DFT results

Q: What does r2SCAN give for the V-Pd-Ag compound VPd₅Ag₂ (No. 139)?
A: The rigidity modulus is 57.1 GPa, the Young's modulus is 153 GPa, the Poisson ratio (ν) is 0.34, the ρ is 10.8 g/cm³, the hydrostatic bulk modulus is 157 GPa and the universal elastic anisotropy index is 0.92.